When the rhombohedral Zn₄AgAu₂(0001) surface (R3̄m) (13.8 Å film) is calculated with r2SCAN meta-GGA, the surface energy σ is 0.91 J m-2.
When tetragonal Bi₄Y₅Te (I4/m) is calculated with HSE06 hybrid DFT, the electronic density of states near the Fermi level (within about 0.2 eV) is 0.189 states/eV per atom.